Simulation summary

Mn₂Ge(10-10) surface [P6₃/mmc], film 3.6 angstroms in thickness by SevenNet-0 (machine-learned potential) → γ_surf 1.5 J m-2